Simulation summary

DFT-r2SCAN run on monoclinic niobium(IV) oxide (NbO₂) [P2₁/c] finished: magnetic moment = 0.0 μB/atom
r2SCAN+rVV10 run on hexagonal Au2 Bi3 [P6₃/mmc] finished: magnetic moment = 0.0 μB/atom
DFT-PBEsol run on monoclinic Al1 Ba2 Ge2 [C2/m] finished: magnetic moment = 0.0 μB/atom
r2SCANh run on ZrZn8Si7Sb4As12 [P1] finished: magnetic moment = 0.0 μB/atom
r2SCAN+rVV10 run on (NH3OH)2C4O4N10·H2O [P-1] finished: magnetic moment = 0.0 μB/atom
DFT-HSE06 run on NaNd3GeS7 [P63] (remark: 4f moments left out) finished: magnetic moment = 0.0 μB/atom
r2SCAN+U run on triclinic Ba1 O18 V13 [P1] (remark: the magnetic order is undecided) finished: magnetic moment = 0.1 μB/atom
r2SCAN+rVV10 run on orthorhombic Cs2 Ge1 Te4 [Pnma] finished: magnetic moment = 0.0 μB/atom
DFT-r2SCAN run on MgIrSn [F-43m] finished: magnetic moment = 0.0 μB/atom
DFT-PBEsol run on anti-CdI2-type dititanium monoxide finished: magnetic moment = 0.0 μB/atom
DFT-r2SCAN run on trigonal O5 Sr1 Zn4 [P3m1] finished: magnetic moment = 0.0 μB/atom
DFT-r2SCAN run on monoclinic Al36 C1 N36 [Cm] (remark: the magnetic order is undecided) finished: magnetic moment = 0.0 μB/atom